Simulation summary

Formula & Space group & Functional & Maximum atom-resolved spin moment [μB] \\
\hline
monoclinic FeOCl (iron oxychloride) & P2/c & LDA+U & 4.007 \\